Simulation summary

Task: estimate the r2SCAN+rVV10 result for SiH2(NHtBu)2 adsorbed on fluorinated monoclinic ZrO2(-111), with 18.0 F per nm² (not dissociated, surface concentration 0.75E14 cm-2) (remark: the surface is metastable, as it has a lower form; a bond of the surface opens).
Answer: shortest interfacial H-Zr bond, adsorbate H to substrate Zr 2.12 Å, largest change in Si-H bond length on adsorption 0.074 Å, largest change in Si-N bond length on adsorption -0.035 Å and largest change in C-N bond length on adsorption 0.019 Å